GeSi$_4$C (space group P3m1), point defect P$_{\mathrm{Ge}}$, substitution level 1/4 by DFT-LDA => ΔE$_{sub}$ 1.1 eV
SnRbCsCl$_6$ (space group F$\bar{4}$3m) by DFT (PBEsol) (remark: doubtful) => m$_h$* (harmonic average over directions) 1.573 m_e
hieratite (K$_2$SiF$_6$), neutral point defect Va$_{\mathrm{F}}$, cell size N$_{atoms}$ = 36 by DFT (PBEsol) => net spin magnetization integrated over the cell 1 Bohr magnetons, maximum atom-resolved spin moment 0.090 Bohr magnetons
zinc-blende ZnSe (space group F-43m), neutral Zn-on-Se antisite, 32-atom cell, Zn-rich by PBE+D3(BJ) (remark: doubtful: it includes the strain energy of another functional's geometry) => E$_f$ 4.8 eV
NbTaN$_2$ (space group P$\bar{6}$m2), neutral point defect O$_{\mathrm{i}}$, cell size N$_{atoms}$ = 36 by RPBE => electronic DOS in a window of about ±0.4 eV centered on the Fermi energy 0.074 states/eV per atom
rock-salt HfN (space group Fm$\bar{3}$m), point defect O$_{\mathrm{N}}$, substitution level 1/16 by WC => electronic DOS in a window of about ±0.4 eV centered on the Fermi energy 0.281 states/eV per atom
D0c AlPt$_3$ by DFT (PBEsol) => unit-cell parameter a 5.455 Å, lattice constant c 7.822 Å, density 17.47 g cm⁻³, average nearest-neighbor distance 2.618 Å, separation of the closest pair of atoms 2.581 Å; vs observed: AlPt3 (phase not stated): density 17.453 g/cm³ (X-ray)
GeSn3O8 (space group Immm) by DFT (PBE) => average volume per atom 12 Å³ per atom
Pb, thin film exposing the (0001) face, about 15 Å thick, with tin in place of the outermost lead by r2SCAN meta-GGA => electronic DOS in a window of about ±0.2 eV centered on the Fermi energy 0.599 states/eV per atom
Fe$_2$As(100) surface (space group P4/nmm), t$_{film}$ = 5.4 Å by DFT (PBEsol) => total magnetic moment per atom 1.5 μ_B/atom
tetragonal ZrO$_2$(100) surface, t$_{film}$ = 5.4 Å by DFT (PBE) => theoretical bandgap energy 2.6 eV; vs observed: bulk ZrO2 (tetragonal, P42/nmc): band gap 5.8 eV
AlInO$_3$ (space group R3c) by DFT (PBEsol) => average volume per atom 10 Å³ per atom
AuPt$_3$La$_2$Si$_4$ (space group C2), point defect Ge$_{\mathrm{Si}}$ (site 1 of 2), substitution level 1/12 by DFT (PBEsol) => ΔE$_{sub}$ 0.4 eV
I-WCu$_2$S$_4$ (space group I$\bar{4}$2m), 2D form, number of layers: 1 by SCAN => EA 4.1 eV
CsKF2 (space group P4/mmm), neutral Cs vacancy, 32-atom cell by DFT (PBEsol) => average outward displacement of the defect's nearest neighbors 0.058 Å, greatest distance moved by any host atom 0.171 Å
WNbSeSTe2 (space group P3m1) by rVV10 (remark: doubtful: the average over energy may be far from the value at the Fermi level itself, and can even change the other way) => electronic DOS in a window of about ±0.4 eV centered on the Fermi energy 0.457 states/eV per atom